Computed values

tetragonal Nb<sub>2</sub>Te (#129) by HSE → theoretical E<sub>g</sub> 0.0 eV
orthorhombic Ba<sub>2</sub>Pt<sub>3</sub>In<sub>5</sub> (#72) by r²SCAN → mean atomic volume 26 Å³ per atom